First-principles data

a model fitted to full electron-phonon transport (PBEsol, on bands fitted to HSE06's, with spin-orbit coupling) predicts that LiGaAl2As2Se2 (P-4m2) (carriers: holes) has an optimised power factor S²σ for hole doping (directional mean, model calibrated on full matrix elements) of 5.5 μW/(cm K²).